Computed values

r2SCAN meta-GGA predicts that Sc3Te2 [Pnma] has a magnetization M of 0.00 μB per atom.
HSE06 hybrid DFT gives chalcopyrite AgInS2 [I-42d] a magnetization M of 0.00 μB per atom.
r2SCAN meta-GGA gives Ba9Sc2Si6O24 [#148] a magnetization M of 0.00 μB per atom.
revTPSS gives BaTl3 [P63/mmc] a magnetization M of 0.00 μB per atom.
r2SCAN meta-GGA predicts that Tm2IrGa3 intermetallic [#8] (remark: 4f moments left out) has a magnetization M of 0.00 μB per atom.
r²SCAN+rVV10 predicts that LiZnP [F-43m] has a magnetization M of 0.00 μB per atom.
Experiment gives Fe0.7Ni0.3 (alloy, fcc, Fm-3m) a saturation moment per atom of 1.16 μB (powder, 5 K, 5 μm single-crystal particles, magnetization curve extrapolation). r2SCAN meta-GGA predicts that Fe7Ni3 [P4/mmm] has a magnetization M of 2.14 μB per atom.
r2SCAN meta-GGA predicts that rock-salt SrS [Fm-3m] has a magnetization M of 0.00 μB per atom.
r²SCAN+rVV10 predicts that Hg3In2Se6 [R3] has a magnetization M of 0.00 μB per atom.
r2SCAN meta-GGA predicts that the platinum tin antimonide Pt2SnSb3 [#4] has a magnetization M of 0.00 μB per atom.
r2SCAN meta-GGA gives double perovskite Ca2MgWO6 a magnetization M of 0.00 μB per atom.
r2SCAN meta-GGA gives NaCaMgAlSi4O12 [#5] a magnetization M of 0.00 μB per atom.
r²SCAN+rVV10 predicts that the iron selenide Fe3Se8 [#148] has a magnetization M of 0.00 μB per atom.
r2SCAN meta-GGA gives Hf2Pt3Cu intermetallic [#99] a magnetization M of 0.00 μB per atom.
r2SCAN meta-GGA predicts that MnPd7 intermetallic [#225] has a magnetization M of 0.81 μB per atom.
r²SCAN+rVV10 predicts that C12TeF10 [P21] has a magnetization M of 0.00 μB per atom.
r2SCAN meta-GGA predicts that Ba3Br4Cl2 [P1] has a magnetization M of 0.00 μB per atom.
r²SCAN+rVV10 predicts that GaAlTe3 [Cc] has a magnetization M of 0.00 μB per atom.
r2SCAN meta-GGA gives TiAl2 intermetallic [#65] a magnetization M of 0.00 μB per atom.
r2SCAN meta-GGA gives the copper sulfide Cu9S5 [#166] a magnetization M of 0.00 μB per atom.
r²SCAN+rVV10 predicts that ScSb3Te6 [#11] has a magnetization M of 0.00 μB per atom.
r2SCAN meta-GGA predicts that the iron cobalt germanide FeCo3Ge [#63] has a magnetization M of 1.51 μB per atom.
r2SCAN meta-GGA predicts that the sodium neodymium selenide Na3Nd5Se8 [#166] (remark: 4f moments left out) has a magnetization M of 0.00 μB per atom.
r2SCAN meta-GGA predicts that the osmium silicide OsSi2 [#64] has a magnetization M of 0.00 μB per atom.